First-principles data

Task: estimate the r2SCAN with HSE06 band edges result for Nb on Hf's site in Hf3O3N2 (Cm) (site 2a at 0.73 0 0.88) (remark: further charges may be stable).
Answer: ZPL position for hole capture by a center of charge 0 3.34 eV, relaxation energy E_rel (hole capture, initial charge 0) 0.76 eV, average phonon energy for hole capture in charge state 0 77 meV, lower limit of the Huang-Rhys parameter for hole capture at q = 0 9.9, classical barrier for nonradiative hole capture in charge state 0 2.18 eV and emission maximum assuming radiative hole capture by a center of charge 0 2.58 eV

Q: What does r2SCAN with HSE06 band edges give for interstitial O in SrAl2GeO6 (C2/c)?
A: The ZPL (e⁻ capture at q = -1) is 3.13 eV and the E_rel (e⁻ capture at q = -1) is 2.59 eV.

Q: What does r2SCAN with HSE06 band edges give for vanadium on the aluminum site in monoclinic AlVO4 (aluminum vanadium oxide) (C2/m)?
A: The ZPL position for hole capture by a center of charge +1 is 2.37 eV, the relaxation energy E_rel (hole capture, initial charge +1) is 0.53 eV, the average phonon energy for hole capture in charge state +1 is 89 meV, the emission maximum assuming radiative hole capture by a center of charge +1 is 1.85 eV and the FWHM at room temperature of the luminescence from hole capture by a centre of charge +1 is 0.53 eV.

Task: estimate the r2SCAN with HSE06 band edges result for a hafnium atom occupying an aluminum lattice site in α-Al2O3 (R-3c).
Answer: ZPL position for hole capture by a center of charge 0 6.82 eV, relaxation energy E_rel (hole capture, initial charge 0) 1.12 eV, average phonon energy for hole capture in charge state 0 89 meV, lower limit of the Huang-Rhys parameter for hole capture at q = 0 12.5, classical barrier for nonradiative hole capture in charge state 0 7.28 eV and emission maximum assuming radiative hole capture by a center of charge 0 5.70 eV

Task: estimate the r2SCAN with HSE06 band edges result for interstitial O in ZnSn2O5 (Cmcm).
Answer: ZPL (e⁻ capture at q = +1) 1.91 eV

Task: estimate the r2SCAN with HSE06 band edges result for an oxygen interstitial in barytocalcite BaCa(CO3)2 (remark: further charges may be stable).
Answer: ZPL (e⁻ capture at q = 0) 4.30 eV

Q: What does r2SCAN with HSE06 band edges give for a tungsten atom occupying a niobium lattice site in tetragonal LaNbO4 (lanthanum niobium oxide) (I41/a)?
A: The ZPL position for hole capture by a center of charge 0 is 4.49 eV, the relaxation energy E_rel (hole capture, initial charge 0) is 1.06 eV, the average phonon energy for hole capture in charge state 0 is 82 meV, the lower limit of the Huang-Rhys parameter for hole capture at q = 0 is 13.0, the classical barrier for nonradiative hole capture in charge state 0 is 2.76 eV and the emission maximum assuming radiative hole capture by a center of charge 0 is 3.42 eV.

Q: What does HSE06 give for substitutional selenium in Ge-I (remark: further charges may be stable)?
A: The ZPL (e⁻ capture at q = +2) is 0.52 eV, the E_rel (e⁻ capture at q = +2) is 0.09 eV, the average phonon energy for electron capture in charge state +2 is 24 meV, the luminescence band maximum for radiative capture of an electron by the defect with charge +2 is 0.43 eV and the luminescence band width at room temperature for capture of an electron by the defect with charge +2 is 0.17 eV.

Task: estimate the r2SCAN with HSE06 band edges result for Zn vacancy in ilmenite-type ZnGeO3 (R-3) (remark: further charges may be stable).
Answer: ZPL (e⁻ capture at q = -1) 2.87 eV, E_rel (e⁻ capture at q = -1) 1.18 eV, average phonon energy for electron capture in charge state -1 61 meV, lower limit on the Huang–Rhys factor for electron capture by a center of charge -1 19.4, classical nonradiative multiphonon (NMP) barrier for electron capture in charge state -1 0.61 eV and luminescence band maximum for radiative capture of an electron by the defect with charge -1 1.69 eV

Task: estimate the r2SCAN with HSE06 band edges result for Y vacancy in double perovskite Ba2YSbO6 (Fm-3m).
Answer: ZPL (e⁻ capture at q = -2) 4.46 eV, E_rel (e⁻ capture at q = -2) 1.05 eV, average phonon energy for electron capture in charge state -2 51 meV, lower limit on the Huang–Rhys factor for electron capture by a center of charge -2 20.8, classical nonradiative multiphonon (NMP) barrier for electron capture in charge state -2 2.76 eV and luminescence band maximum for radiative capture of an electron by the defect with charge -2 3.41 eV

Q: What does r2SCAN+rVV10 with HSE06 band edges give for a scandium vacancy in monoclinic Sr3ScP3 (strontium scandium phosphide) (P21/c)?
A: The ZPL (e⁻ capture at q = +3) is 1.32 eV.

Task: estimate the r2SCAN with HSE06 band edges result for a tungsten atom occupying a niobium lattice site in monoclinic Ba2LaNbO6 (barium lanthanum niobium oxide) (C2/m) (remark: further charges may be stable).
Answer: ZPL position for hole capture by a center of charge 0 3.73 eV, relaxation energy E_rel (hole capture, initial charge 0) 0.90 eV, average phonon energy for hole capture in charge state 0 82 meV, lower limit of the Huang-Rhys parameter for hole capture at q = 0 11.1, classical barrier for nonradiative hole capture in charge state 0 2.20 eV and emission maximum assuming radiative hole capture by a center of charge 0 2.82 eV

Task: estimate the r2SCAN with HSE06 band edges result for a tungsten atom occupying a niobium lattice site in cubic Ba2AlNbO6 (barium aluminum niobium oxide) (Fm-3m) (remark: further charges may be stable).
Answer: ZPL position for hole capture by a center of charge 0 3.80 eV, relaxation energy E_rel (hole capture, initial charge 0) 0.97 eV, average phonon energy for hole capture in charge state 0 79 meV, emission maximum assuming radiative hole capture by a center of charge 0 2.82 eV and FWHM at room temperature of the luminescence from hole capture by a centre of charge 0 0.68 eV

Q: What does r2SCAN with HSE06 band edges give for a nitrogen atom occupying an oxygen lattice site in monoclinic Ca11Al14O32 (calcium aluminum oxide) (C2) (crystallographic site 4c, frac. coords. [0.15, 0.55, 0.44])?
A: The ZPL (e⁻ capture at q = 0) is 2.45 eV.

Task: estimate the DD-RSH-CAM result for arsenic on the indium site in zincblende InAs (F-43m) (remark: further charges may be stable).
Answer: ZPL position for hole capture by a center of charge +1 0.32 eV, relaxation energy E_rel (hole capture, initial charge +1) 0.22 eV, average phonon energy for hole capture in charge state +1 21 meV, lower limit of the Huang-Rhys parameter for hole capture at q = +1 10.8 and classical barrier for nonradiative hole capture in charge state +1 0.01 eV

Q: What does r2SCAN with HSE06 band edges give for a vanadium atom occupying a bismuth lattice site in triclinic SrBi6O4(PO4)4 (P-1) (atomic position 2i: 0.33, 0.13, 0.51)?
A: The ZPL position for hole capture by a center of charge 0 is 2.48 eV, the relaxation energy E_rel (hole capture, initial charge 0) is 1.20 eV, the average phonon energy for hole capture in charge state 0 is 67 meV, the lower limit of the Huang-Rhys parameter for hole capture at q = 0 is 18.1, the classical barrier for nonradiative hole capture in charge state 0 is 0.34 eV and the emission maximum assuming radiative hole capture by a center of charge 0 is 1.28 eV.

Task: estimate the r2SCAN with HSE06 band edges result for gallium on the nitrogen site in alpha-GaN.
Answer: ZPL (e⁻ capture at q = +2) 1.79 eV

Q: What does r2SCAN with HSE06 band edges give for interstitial copper in calcite-type ZnCO3?
A: The ZPL (e⁻ capture at q = +2) is 4.57 eV, the E_rel (e⁻ capture at q = +2) is 1.25 eV, the average phonon energy for electron capture in charge state +2 is 73 meV, the luminescence band maximum for radiative capture of an electron by the defect with charge +2 is 3.32 eV and the luminescence band width at room temperature for capture of an electron by the defect with charge +2 is 0.75 eV.

Task: estimate the r2SCAN with HSE06 band edges result for an oxygen vacancy in monoclinic NbO2 (niobium oxide) (P21/c) (crystallographic site 4e, x/a = 0.12, y/b = 0.73, z/c = 0.4).
Answer: ZPL position for hole capture by a center of charge 0 0.69 eV

Q: What does r2SCAN with HSE06 band edges give for nitrogen on the boron site in orthorhombic Ba4B2ON4 (Cmce) (remark: further charges may be stable)?
A: The ZPL (e⁻ capture at q = +2) is 2.20 eV.

Task: estimate the r2SCAN with HSE06 band edges result for a germanium atom occupying an aluminum lattice site in orthorhombic AlF3 (aluminum fluoride) (Cmcm) (on the 8d position, fractional coordinates 0.25, 0.25, 0) (remark: further charges may be stable).
Answer: ZPL position for hole capture by a center of charge -1 6.51 eV, relaxation energy E_rel (hole capture, initial charge -1) 2.31 eV, average phonon energy for hole capture in charge state -1 61 meV, emission maximum assuming radiative hole capture by a center of charge -1 4.20 eV and FWHM at room temperature of the luminescence from hole capture by a centre of charge -1 0.97 eV

Task: estimate the r2SCAN with HSE06 band edges result for interstitial As in Ga8As7P (F-43m).
Answer: ZPL position for hole capture by a center of charge -1 0.94 eV, relaxation energy E_rel (hole capture, initial charge -1) 0.23 eV, average phonon energy for hole capture in charge state -1 25 meV, emission maximum assuming radiative hole capture by a center of charge -1 0.70 eV and FWHM at room temperature of the luminescence from hole capture by a centre of charge -1 0.27 eV

Q: What does r2SCAN with HSE06 band edges give for a vanadium atom occupying a magnesium lattice site in norsethite BaMg(CO3)2 (R-3c)?
A: The ZPL position for hole capture by a center of charge 0 is 3.33 eV.

Task: estimate the r2SCAN with HSE06 band edges result for an aluminum interstitial in defect chalcopyrite ZnAl2Se4.
Answer: ZPL (e⁻ capture at q = +2) 1.71 eV, E_rel (e⁻ capture at q = +2) 0.93 eV, average phonon energy for electron capture in charge state +2 23 meV, lower limit on the Huang–Rhys factor for electron capture by a center of charge +2 40.9, classical nonradiative multiphonon (NMP) barrier for electron capture in charge state +2 0.16 eV and luminescence band maximum for radiative capture of an electron by the defect with charge +2 0.77 eV

Task: estimate the DD-RSH-CAM result for interstitial chromium in zincblende InP (remark: further charges may be stable).
Answer: ZPL (e⁻ capture at q = +2) 1.11 eV, E_rel (e⁻ capture at q = +2) 0.20 eV, average phonon energy for electron capture in charge state +2 32 meV, luminescence band maximum for radiative capture of an electron by the defect with charge +2 0.91 eV and luminescence band width at room temperature for capture of an electron by the defect with charge +2 0.26 eV

Task: estimate the HSE06 result for a nickel atom occupying a tin lattice site in černýite (Cu2CdSnS4).
Answer: ZPL position for hole capture by a center of charge -2 0.74 eV, relaxation energy E_rel (hole capture, initial charge -2) 0.16 eV, average phonon energy for hole capture in charge state -2 24 meV, emission maximum assuming radiative hole capture by a center of charge -2 0.58 eV and FWHM at room temperature of the luminescence from hole capture by a centre of charge -2 0.22 eV

Task: estimate the r2SCAN with HSE06 band edges result for an iridium atom occupying a titanium lattice site in rutile (TiO2) (remark: further charges may be stable).
Answer: ZPL (e⁻ capture at q = +1) 1.77 eV, E_rel (e⁻ capture at q = +1) 0.53 eV, average phonon energy for electron capture in charge state +1 81 meV, luminescence band maximum for radiative capture of an electron by the defect with charge +1 1.24 eV and luminescence band width at room temperature for capture of an electron by the defect with charge +1 0.51 eV

Task: estimate the r2SCAN with HSE06 band edges result for an aluminum interstitial in monoclinic GaAl2N3 (gallium aluminum nitride) (Cm).
Answer: ZPL position for hole capture by a center of charge +1 2.43 eV, relaxation energy E_rel (hole capture, initial charge +1) 0.91 eV, average phonon energy for hole capture in charge state +1 64 meV, emission maximum assuming radiative hole capture by a center of charge +1 1.52 eV and FWHM at room temperature of the luminescence from hole capture by a centre of charge +1 0.62 eV

Task: estimate the r2SCAN+rVV10 with HSE06 band edges result for a chlorine vacancy in monoclinic Cd2AsCl2 (P21/c) (crystallographic site 4e, x/a = 0.42, y/b = 0.2, z/c = 0.92).
Answer: ZPL position for hole capture by a center of charge -3 1.48 eV, relaxation energy E_rel (hole capture, initial charge -3) 0.50 eV, average phonon energy for hole capture in charge state -3 15 meV, lower limit of the Huang-Rhys parameter for hole capture at q = -3 32.7, classical barrier for nonradiative hole capture in charge state -3 0.48 eV and emission maximum assuming radiative hole capture by a center of charge -3 0.98 eV

Task: estimate the HSE06 result for Cl on S's site in 3R-MoS2 (R3m) (site 3a at 0 0 0.42).
Answer: ZPL position for hole capture by a center of charge 0 0.87 eV, relaxation energy E_rel (hole capture, initial charge 0) 0.18 eV, average phonon energy for hole capture in charge state 0 31 meV, emission maximum assuming radiative hole capture by a center of charge 0 0.69 eV and FWHM at room temperature of the luminescence from hole capture by a centre of charge 0 0.24 eV

Task: estimate the HSE06 result for copper on the silicon site in stannite-type Cu2HgSiTe4 (remark: further charges may be stable).
Answer: ZPL position for hole capture by a center of charge -2 0.48 eV, relaxation energy E_rel (hole capture, initial charge -2) 0.05 eV, emission maximum assuming radiative hole capture by a center of charge -2 0.43 eV and FWHM at room temperature of the luminescence from hole capture by a centre of charge -2 0.12 eV

Q: What does r2SCAN with HSE06 band edges give for palladium on the zinc site in orthorhombic Sr2ZnPdO5 (strontium zinc palladium oxide) (Cmc21)?
A: The ZPL position for hole capture by a center of charge 0 is 1.39 eV, the relaxation energy E_rel (hole capture, initial charge 0) is 0.70 eV, the average phonon energy for hole capture in charge state 0 is 28 meV, the lower limit of the Huang-Rhys parameter for hole capture at q = 0 is 25.3, the classical barrier for nonradiative hole capture in charge state 0 is 0.17 eV and the emission maximum assuming radiative hole capture by a center of charge 0 is 0.69 eV.